Calculated properties

Mo-site P in free-standing 2H-MoS$_2$ single layer
functional: r²SCAN+rVV10
favored charge state with the Fermi energy at the gap centre: 0.00 e

added chlorine atom in amorphous Ta$_{50}$C$_{25}$N$_{25}$, one cell, most stable site, distances to neighboring Ta atoms 2.44, 2.55, 2.56 and 2.76 Å, without ZPE correction
functional: r²SCAN
remark: not checked against measurements; a site's energy may be too low, if the glass itself settled; a most stable site has a host atom moved to another place, and a lower one may have been missed; a learned potential made the glass
energy of solution per solute atom at the most favorable site with respect to gas-phase Cl$_2$: 0.01 eV

CNTi$_2$ (space group I4$_1$/amd), vacancy-mediated migration of Sn, ordered alloy, substitutional on the Ti site, paired with a Ti vacancy
functional: r²SCAN
Bader charge on Sn at the saddle point: 1.97 e
m_Sn at the TS: 0 μ_B
relaxation volume at the saddle point: 10.6 Å^3
shortest Sn–N separation in the transition-state geometry: 2.13 Å
shortest Sn–C separation in the transition-state geometry: 2.18 Å

the transition state of the gas-phase ligand exchange Ti(N(CH3)2)3Cp + SiH2Cl2 → Ti(N(CH3)2)2CpCl + SiH2ClN(CH3)2, singlet path
functional: ωB97X-D3(BJ)
interatomic distance R(Ti-N) of the cleaving bond: 2.35 Å
MBO(Ti–N) for the breaking bond: 0.40
interatomic distance R(Si-Cl) of the cleaving bond: 2.28 Å
MBO(Si–Cl) for the breaking bond: 0.69
Ti-Cl distance (forming bond): 2.64 Å
forming-bond Ti-Cl Mayer BO: 0.55

Si (space group Fd-3m), S on Si's site at the perfect screw dislocation, Burgers vector 1/2⟨110⟩, line along ⟨110⟩, core structure: glide set, reconstructed with a double period, one defect per 15.4 Å of line
functional: HSE06 on r²SCAN geometries
remark: the same calculation in r2SCAN missed its lab check; the clean core has a lower form, which was corrected for
dislocation binding energy for a Fermi level 0.22 eV above the valence band maximum, positive if attractive: 0.96 eV
dislocation binding energy for a Fermi level 0.95 eV above the valence band maximum, positive if attractive: 1.73 eV

SnO$_2$(110) (rutile, clean surface), F atom (bonded to Sn of the surface) of reacted MoF6 (split into F5Mo (on O and Sn) and F (on Sn)), 0.78 nm⁻² coverage
functional: r²SCAN ΔSCF on r²SCAN+rVV10 geometries
remark: its lab check passed, but had no case like this; other products may be lower
F 1s BE (vs. E$_{vac}$ of the adsorbate-free surface, one-point calibration to experiment): 689.74 eV

In-Ga-O in the amorphous phase (In:Ga at. ratio 3:1), O atom (bonded to 2 In and 1 Ga; 2.88 Å from the defect) at an O vacancy (charge +2; the missing O was bonded to 4 In; nearest metals In at 2.5 Å, In at 2.6 Å, In at 2.7 Å, In at 2.8 Å and Ga at 2.9 Å)
functional: LAK on r²SCAN geometries
remark: such values missed their lab check; a learned potential made the glass
¹⁷O quadrupolar coupling constant C_Q: 5.61 MHz

Zr (space group P63/mmc), Pt on Zr's site
functional: r²SCAN
magnetic moment on the Pt atom: 0 μ_B
relaxation volume ΔV$_{rel}$: -13.7 Å^3
nearest Pt–Zr separation: 3.07 Å

a (111) superlattice of rock-salt MgO and ZnO, 2 and 1 cation planes in turn, stress-free, space group P-3m1, pseudocubic axes a ≤ b ≤ c
functional: PBEsol
remark: the same calculation in r2SCAN+rVV10 missed its lab check
frequency of the a-polarised soft phonon: 138 cm-1
soft-mode wavenumber along b: 138 cm-1
ω$_{soft}$ (E ∥ c): 138 cm-1
relative contribution of the soft mode to the lattice dielectric constant along a: 0.19
soft-mode fraction of the ionic dielectric tensor component ε$_{ion}$,bb: 0.19
fraction of the c-axis ionic permittivity due to the soft mode: 0.19

freestanding (111)-oriented HfO$_2$ thin film 6 cation layers thick, cut from the ferroelectric orthorhombic Pca2_1 phase, c as the polar axis, (1×2) cell, adsorbates: 2 OH⁻ (positive face) and 2 H⁺ (negative face), defects per 90 Å² cell: 2 Y_Hf and 1 V_O, dopant site: outermost cation layer at the negative polar face
functional: r²SCAN+rVV10
remark: not checked against measurements; sensitive to the arrangement of H; the k-mesh can miss a band edge
IP of the P+ surface: 6.51 eV
ionization energy of the negative polar surface: 5.68 eV
E$_{vac}$ − E$_{CBM}$ at the positive polar face: 2.09 eV
electron affinity of the negative polar surface: 1.26 eV
theoretical electronic band gap (counting any surface states): 4.42 eV

GaAlSb2 (space group P-4m2), P on Sb's site, an ordered alloy
functional: DD-RSH-CAM
only stable charge state: 0.00 e

In-Ga-O in the amorphous phase (In:Ga at. ratio 2:1), O atom (bonded to 1 In and 2 Ga at 1.89 to 2.11 Å), defect-free, melt-quenched sample 8
functional: HSE06 on r²SCAN geometries
remark: such values missed their lab check; a learned potential made the glass
¹⁷O quadrupolar coupling constant C_Q: 4.67 MHz

aqueous-phase reaction between Si(CH$_3$)$_3$(NHSiH$_3$) and H$_2$O$_2$ forming Si(CH$_3$)$_3$(OOH) and SiH$_3$(NH$_2$), 1 M undissociated species in pure water, implicit solvent only
functional: ωB97M-V/SMD//B3LYP-D4
remark: checked against only a few measurements
Δ$_r$G(25 °C): -27.1 kJ/mol
E$_{el}$(products) − E$_{el}$(reactants): -24.5 kJ/mol

Al(CH$_3$)$_3$ adsorbed on the CH$_2$CHCH$_2$-precovered (3.0 nm⁻²), Al/Rh-terminated RhAl(110) surface, in-plane cell area 1.01 nm²
functional: rev-vdW-DF2
net charge of the adsorbed species by Bader analysis: 0.21 e
ΔΦ (after minus before adsorption): 0.20 eV
highest harmonic vibrational frequency of the adsorbate: 3056 cm-1

bare tetragonal SrTiO3(001), SrO-ended, ordered monolayer of the carboxylic acid C9H18O2 (R-COOH → RCOO* + H*, R = octyl, H* on a surface anion)
functional: optB88-vdW on rev-vdW-DF2 geometries
remark: this kind of calculation missed its lab check
preferred areal density based on per-molecule energy (3.3 versus 4.95): 3.30 molecules/nm²

InP (space group F$\bar{4}$3m), ordered Bi-for-P substitution (1 per 8 P sites), neutral In$_8$P$_7$Bi supercell, space group F$\bar{4}$3m, (111)[11$\bar{2}$] shear, all other stress components relaxed
functional: r²SCAN
separation of the indium–bismuth neighbours most extended by the load when sheared to 17.5% strain: 2.801 Å
separation of the indium–bismuth neighbours most extended by the load when sheared to 21% strain: 2.812 Å
separation of the indium–bismuth neighbours most extended by the load when sheared to 22.8% strain: 2.818 Å
separation of the indium–bismuth neighbours most extended by the load when sheared to 24.5% strain: 2.830 Å
separation of the indium–bismuth neighbours most extended by the load when sheared to 26.2% strain: 2.840 Å
separation of the indium–bismuth neighbours most extended by the load when sheared to 28% strain: 2.858 Å

monoclinic HfO$_2$ (space group P2$_1$/c), defect pair of Sr at the Hf position and W at the Hf position, charge +1, spin 1/2, about C1 symmetry, nucleus: O with 2 Hf at 2.03 to 2.08 Å, 1 O at 2.07 Å and 1 Sr at 2.37 Å, with the most spin
functional: r²SCAN on HSE06 geometries
remark: this charge is never the stable one
e²qQ/h for ¹⁷O: -7.70 MHz
Voronoi spin population of the atom: 0.505 electrons

amorphous In-Ga-Zn-O (In:Ga:Zn = 1:2:1), O atom (bonded to 2 Ga and 1 Zn; 3.34 Å from the defect) at an O vacancy (charge 0; the missing O was bonded to 2 In and 1 Ga; nearest metals Zn at 1.5 Å, Ga at 1.8 Å, In at 2.2 Å, In at 2.4 Å and In at 3.7 Å)
functional: LAK on r²SCAN geometries
remark: such values missed their lab check; a learned potential made the glass
¹⁷O quadrupolar coupling constant C_Q: 4.64 MHz

zinc-blende SiGe (space group F-43m), Ag on Si's site, an ordered alloy, charge -2, spin 1/2, about C1 symmetry, nucleus: Ag with 4 Ge at 2.44 to 2.49 Å, part of the defect, 2.49 Å from the atom with the most spin
functional: DD-PBE0 on HSE06 geometries
remark: transition-metal guests' couplings missed their lab check; the orbital term is left out, and may be large
a$_{iso}$(¹⁰⁷Ag): 8.69 MHz
anisotropic ¹⁰⁷Ag hyperfine constant b (A$_∥$ = a + 2b): -12.8 MHz

SiO$_2$/4H-SiC(11$\bar{2}$0), Si atom (bonded to 2 O at 1.62 to 1.74 Å and 2 C at 1.86 to 1.88 Å; 1.9 Å from the defect's centre; 0.7 Å into the 4H-SiC from the interface) at a C vacancy (charge 0; 0.8 Å into the 4H-SiC from the interface) in a stack
functional: PBEsol ΔSCF on HSE06 geometries
remark: atoms' shifts narrowly missed their lab check; one small model of the interface; atoms move off their sites; the frozen core made Si's shifts 12% too large in test molecules
Si 2p CLS vs. the same atom with the defect absent: 0.86 eV
initial-state Si 2p binding energy shift relative to the same atom in the defect-free structure: 0.73 eV
screening part of the defect-induced Si 2p core-level shift (same atom, with vs. without the defect): 0.13 eV

Zn2SnO4 (P4122) with Cl on 3.12% of the O sites (1.5×10²¹ cm⁻³), periodic array of neutral dopants, site beside 3 Zn and 1 Sn, at the undoped r2SCAN lattice, site symmetry 1, no spin-orbit coupling
functional: TASK on r²SCAN geometries
remark: not checked against measurements
doping-induced shift of the lowest sublevel of the split valence band edge: -0.152 eV
spectral weight of the lowest sublevel of the split valence band edge: 15 %
doping-induced shift of the second-lowest sublevel of the split valence band edge: -0.067 eV
SW of the 2nd-lowest VBM sublevel: 39 %
change on doping of the energy of the third-lowest level split off the valence band edge: 0.013 eV
SW of the third-lowest valence-band-edge sublevel: 34 %

wurtzite AlN with Mg on 12.5% of the cation sites and Hf on 12.5% of the cation sites, with the dopants filling whole columns along c, stress-free, Al36Mg6Hf6N48 cell, uniform polarization reversal through the layered hexagonal structure
functional: LDA
remark: the same calculation in r2SCAN+rVV10 missed its lab check; real films switch at far lower fields
ideal coercive field from the steepest point of the switching energy profile, forward: 17.7 MV/cm
intrinsic E$_c$ from the steepest slope of the path (backward): 17.0 MV/cm

gas-phase dissociation Ni(allyl)(hfac)⁺ (rearranged) → Ni(allyl) + hfac⁺ (rearranged), hfac: hexafluoroacetylacetonato
functional: ωB97M-V//ωB97X-D3(BJ)
remark: not checked against measurements
dissociation energy (T = 0 K): 6.56 eV

gas-phase dissociation Hf(OMe)4(thf) → Hf(OMe)3(thf) + OCH3, thf: tetrahydrofuran
functional: PBE0-D3(BJ)//ωB97X-D3(BJ)
remark: not checked against measurements
energy required to break the bond at T = 0 K: 4.85 eV

reactant complex of the gas-phase protolysis Ti(NH2)CpCl2 + NH3 → Ti(NH2)2CpCl + HCl, spin singlet
functional: PW6B95-D3(BJ)//ωB97X-D3(BJ)
remark: not checked against measurements
enthalpy relative to the separated reactants at 298 K: -21.0 kJ/mol

the aqueous cleavage of the Ga-O bond of Ga(OH)2(H2O)-OZn(OH)(H2O)2 (a cluster model of an oxide of In, Ga, Zn or Sn, such as IGZO or ITO) by water, 3 further explicit waters, in pure water, hydrolysis
functional: ωB97M-V/SMD//B3LYP-D4
remark: this method missed its lab check; includes the metal's uptake of water; the metal may hold too few waters; forms with a further bridge, which can be much lower, were left out
classical barrier height for Ga–O bond rupture relative to separated reactants: -20.0 kJ/mol

polar orthorhombic Hf$_{0.5}$Zr$_{0.5}$O$_2$ (space group Pca2_1) with 3.12% of the cations replaced by Sc and 1.56% of the anions replaced by H, cell relaxed to zero stress, single Zr$_{16}$Hf$_{15}$ScO$_{63}$H SQS, all units switched together through Pbcm, oxygen penetrating the cation planes
functional: LDA
remark: not checked against measurements
barrier height for polarization switching: 143.9 meV per formula unit
energy difference between the reversed and initial states at fixed dopant positions: 0.5 meV per formula unit
spontaneous polarization P$_s$ (half the switched charge along c): 66.2 μC cm⁻²

Sc–O bond cleavage in ScCl$_2$(H$_2$O)-OSc(OH)$_2$(H$_2$O) (a cluster model of Sc$_2$O$_3$) by OH⁻ in aqueous solution, hydrolysis reaction, 3 additional explicit waters, etchant concentration 1 mol/L
functional: PBE0-D3(BJ)/SMD//B3LYP-D4
remark: this method missed its lab check; the metal has fewer neighbors than in many solids, so may react far more easily than its film; the metal may hold too few waters; ωB97M-V's barriers on metals are below measured ones; forms with a further bridge, which can be much lower, were left out
ΔG‡(25 °C, largest rise from reactants or any earlier minimum): 43.4 kJ/mol
log10 of the pseudo-first-order Eyring rate constant per bond in s⁻¹ at 25 °C and 1 mol/L etchant: 5.2

amorphous In-Ga-Zn-O (In:Ga:Zn = 2:3:1), In atom (with a share of the trapped electrons; neighbours O at 2.12, 2.19, 2.32 and 2.59 Å; nearest metal Ga at 2.76 Å; 2.91 Å from the defect) at interstitial H (charge -1; as a hydroxyl; nearest metals In at 2.6 Å, In at 2.7 Å, In at 2.7 Å, In at 2.8 Å and In at 2.9 Å)
functional: LAK ΔSCF on r²SCAN geometries
remark: not checked against measurements; a learned potential made the glass; it may ionize in a larger cell; metals trap two of the electrons, and in HSE06 such forms are almost never as stable as charge +1; includes a lasting rearrangement of the glass; without the cell's charged background, about 0.2 eV higher per unit of positive charge
core-electron binding energy shift ΔCEBE of In 3d from the In mean in the defect-free film: -0.64 eV

Se$_2$W, Se PKA, 2H, bonded to 3 W, 150 atoms at 0 K, r2SCAN+rVV10 lattice, kick [-1 0.24 0.76 0.03], 38° off bond, 1.0 Å impact parameter with the Se atom 3.1 Å ahead
functional: r²SCAN molecular dynamics
greatest distance of the primary recoil atom from its original site for an initial kinetic energy of 27.1 eV: 7.15 Å
greatest distance of the primary recoil atom from its original site for an initial kinetic energy of 29.7 eV: 5.68 Å

single Mg atom adsorbed at an A-type, square-microfaceted step of Cu(111)
functional: r²SCAN+rVV10
relative energy of the lower-edge step site (terrace = 0): -0.492 eV

CoSi (space group P2$_1$3), freestanding 1.1-nm-thick (100)-oriented thin film, thickness: 20 atomic layers, both terminations: Co/Si, cut 0.87 Å above the next Co/Si layer, top-face adsorbate: N (ordered, 5.2 atoms/nm²), T: 300 K, current: in-plane <100> axis of lower conductance
functional: RPBE on rescaled r²SCAN geometries
remark: not checked against measurements; functionals differ widely on its moments
ballistic conductance per unit width at E − E$_F$ = -0.2 eV: 3.82 G₀/nm
ballistic conductance per unit width at E − E$_F$ = -0.1 eV: 3.60 G₀/nm
ballistic conductance per unit width at E − E$_F$ = +0.1 eV: 3.49 G₀/nm
ballistic conductance per unit width at E − E$_F$ = +0.2 eV: 3.84 G₀/nm